Computed values

Calculations on Cu₃Ag(110) (P4/mmm, no. 123) (t_film = 11.4 Å) with HSE06 (remark: doubtful) yield an electronic DOS in a window of about ±0.2 eV centered on the Fermi energy of 0.259 states/eV per atom.

With r2SCAN+D4, we obtain for a neutral F-site vacancy (VF) in AlBaBO₃F₂ (P6₃/m, no. 176) (48-site supercell) a total magnetization of the cell of 1 μ_B and a largest single-site spin moment (m_max) of 0.038 μ_B.